First-principles data

| formula | system | method | length of the new Ge-Sn bond in the product [Å] | length of the new H-Ge bond in the product [Å] |
|---|---|---|---|---|
| 2×1 reconstruction of the clean Ge(001) surface | reaction GeH4(g) → GeH3* + H* (dissociative adsorption; GeH3 goes to the Sn atom and H to the Ge atom) at neighbouring atoms of two dimers in one row (bare Ge and bare Sn), lateral cell area of 2.56 nm² | r2SCAN+rVV10 | 2.61 | 1.55 |